{"formula": "CaPb5(0001) surface", "sg": "P-3m1", "xc": "r²SCAN", "E_vac − E_F [eV]": 3.51}
{"formula": "BaMgZn4(11-20) surface", "sg": "P6/mmm", "xc": "r²SCAN", "E_vac − E_F [eV]": 3.44}
{"formula": "Ge3MgP2(100) surface", "sg": "I-4m2", "xc": "r²SCAN", "E_vac − E_F [eV]": 4.82}
{"formula": "AlNb6Rh(211) surface", "sg": "Pm-3", "xc": "r²SCAN", "E_vac − E_F [eV]": 4.00}
{"formula": "CuHfSi(114) surface", "sg": "I4/mmm", "xc": "r²SCAN", "E_vac − E_F [eV]": 3.95}
{"formula": "AgZnIn4", "sg": "P4/nbm", "case": "(100) surface", "xc": "r²SCAN", "E_vac − E_F [eV]": 4.15}
{"formula": "CaNi2Si2(001) surface", "sg": "I4/mmm", "case": "spin-restricted", "xc": "r²SCAN", "E_vac − E_F [eV]": 2.30}
{"formula": "Au2Hg", "sg": "Immm", "case": "(010) surface", "xc": "r2SCAN+rVV10", "E_vac − E_F [eV]": 4.77}
{"formula": "CY3(015) surface", "sg": "Immm", "xc": "r2SCAN+rVV10", "E_vac − E_F [eV]": 3.35}
{"formula": "RhHg3", "sg": "Cmmm", "case": "(010) surface", "xc": "r2SCAN+rVV10", "E_vac − E_F [eV]": 3.75}
{"formula": "ThRu4Sb2As10", "sg": "C2/m", "case": "(100) surface", "xc": "r²SCAN", "E_vac − E_F [eV]": 4.70}
{"formula": "GaMg3O(211) surface", "sg": "Pm-3m", "xc": "PBEsol", "E_vac − E_F [eV]": 3.57}
{"formula": "B4CrNd(021) surface", "sg": "Cmmm", "xc": "r²SCAN", "E_vac − E_F [eV]": 3.83}
{"formula": "Al3Ca(11-24) surface", "sg": "P6_3/mmc", "xc": "r²SCAN", "E_vac − E_F [eV]": 3.58}
{"formula": "RhSi2Y(131) surface", "sg": "Cmcm", "xc": "r2SCAN+rVV10", "E_vac − E_F [eV]": 4.24}
{"formula": "B4ReTc(011) surface", "sg": "Pmma", "xc": "r²SCAN", "E_vac − E_F [eV]": 4.64}
{"formula": "Al2Ge2Sr(01-11) surface", "sg": "P-3m1", "xc": "r2SCAN+rVV10", "E_vac − E_F [eV]": 3.43}
{"formula": "MoN2Zr(111) surface", "sg": "Pnma", "xc": "r²SCAN", "E_vac − E_F [eV]": 3.61}
{"formula": "K2F", "sg": "P-3m1", "case": "(01-13) surface", "xc": "r²SCAN", "E_vac − E_F [eV]": 2.35}
{"formula": "CuNiSc2(111) surface", "sg": "Fm-3m", "case": "spin-restricted", "xc": "r2SCAN+rVV10", "E_vac − E_F [eV]": 3.27}
{"formula": "LiSb2Th(112) surface", "sg": "P4/nmm", "xc": "r2SCAN+rVV10", "E_vac − E_F [eV]": 3.68}
{"formula": "N3Th2Y2(0001) surface", "sg": "R-3m", "xc": "r²SCAN", "E_vac − E_F [eV]": 4.14}
{"formula": "B4CTi3(01-15) surface", "sg": "R-3m", "xc": "r²SCAN", "E_vac − E_F [eV]": 4.01}
{"formula": "CCr2PrSi2(113) surface", "sg": "P4/mmm", "xc": "PBEsol", "E_vac − E_F [eV]": 4.10}